Q: What does r2SCAN+rVV10 give for Li3I2Cl [I-4m2]?
A: The density is 3.13 g/cm³, the energy above competing phases is 28 meV/atom and the cohesive energy is 3.10 eV/atom.

Task: estimate the r²SCAN result for cubic In2 Ni1 Rh1 [Fm-3m].
Answer: density 10.21 g/cm³, energy above competing phases 87 meV/atom, cohesive energy 4.00 eV/atom and states at Fermi level 0.60 per eV per atom

Task: estimate the r²SCAN result for Fe$_2$Ir [#63].
Answer: density 12.90 g/cm³, energy above competing phases 20 meV/atom, cohesive energy 5.64 eV/atom and states at Fermi level 0.40 per eV per atom

Task: estimate the GGA-PBE result for LuTaO4 [Cmcm].
Answer: density 7.19 g/cm³, energy above competing phases 127 meV/atom and cohesive energy 7.22 eV/atom
In experiments on LuTaO4 (phase not stated), the density is 9.75 g/cm³.

Q: What does r²SCAN give for ZrPtSi [#62]?
A: The density is 10.64 g/cm³, the energy above competing phases is -119 meV/atom, the cohesive energy is 6.58 eV/atom and the states at Fermi level is 0.09 per eV per atom.

Q: What does r²SCAN give for NaBiO$_2$ [#72]?
A: The density is 6.25 g/cm³, the energy above competing phases is 109 meV/atom and the cohesive energy is 3.63 eV/atom.

Q: What does r2SCAN+rVV10 give for (H$_3$O)H$_3$PO$_4$(H$_2$PO$_4$) [#1] (spin-paired calculation)?
A: The density is 1.88 g/cm³ and the cohesive energy is 4.24 eV/atom.
In experiments on H3PO4(H2O)0.5 (alloy, P21/c), the density is 1.98 g/cm³ (single crystal, X-ray density).

Task: estimate the r²SCAN result for Gd$_6$InSn [#225].
Answer: density 8.41 g/cm³, energy above competing phases -6 meV/atom, cohesive energy 4.19 eV/atom and states at Fermi level 0.59 per eV per atom